DFT results

According to r2SCAN meta-GGA, ScIrGa [Pnma] has an absorption of a small sphere in water (400 to 700 nm) of 14 μm²/μm³ and an absorption of a small sphere in water (700 to 1350 nm) of 5.2 μm²/μm³. According to r2SCAN meta-GGA, Mg2Sb [C2/m] has an absorption of a small sphere in water (400 to 700 nm) of 13 μm²/μm³ and an absorption of a small sphere in water (700 to 1350 nm) of 8.7 μm²/μm³. At the r2SCAN meta-GGA level, SrPdP [P2_13] shows an absorption of a small sphere in water (400 to 700 nm) of 17 μm²/μm³ and an absorption of a small sphere in water (700 to 1350 nm) of 10 μm²/μm³. At the r2SCAN meta-GGA level, Y8CN3S4 [R-3m] shows an absorption of a small sphere in water (400 to 700 nm) of 13 μm²/μm³ and an absorption of a small sphere in water (700 to 1350 nm) of 25 μm²/μm³.